ScF3 (space group Pm-3m) by DFT-PBE (remark: doubtful) => electron band mass 1.66 m₀